Crystal & Theory & Remark & Result \\
\hline
Al(CH$_{3}$)$_{2}$Cl* + TiCl$_{4}$* -> Al(CH$_{3}$)$_{2}$Cl$_{2}$* + TiCl$_{3}$* on Al-terminated Al$_{3}$Ti (110) & harmonic transition-state theory on r2SCAN+rVV10//rev-vdW-DF2 & the same calculation in rev-vdW-DF2 missed its lab check on barriers; an adsorbate has partly split; close to its periodic image, so may depend on the cell's size & log10(k$_{f}$/s⁻¹) at 200 °C, per site at unit coverages -0.4; log10(k$_{f}$/s⁻¹) at 300 °C, per site at unit coverages 1.8; log10(k$_{f}$/s⁻¹) at 400 °C, per site at unit coverages 3.4 \\
CH$_{2}$C(O)CHC(CH)O + O → CH$_{2}$C(O)CHC(C)O + OH reaction with all species adsorbed on Rh(211) & harmonic transition-state theory on r2SCAN+rVV10//rev-vdW-DF2 & the same calculation in rev-vdW-DF2 missed its lab check on barriers; the slab's lower magnetic state isn't used & log10(k$_{f}$/s⁻¹) at 200 °C, per site at unit coverages -1.5; log10(k$_{f}$/s⁻¹) at 300 °C, per site at unit coverages 1.1; log10(k$_{f}$/s⁻¹) at 400 °C, per site at unit coverages 2.9; lg(k$_{rev}$/s⁻¹) at 300 °C, site-normalised, unit coverages -3.1 \\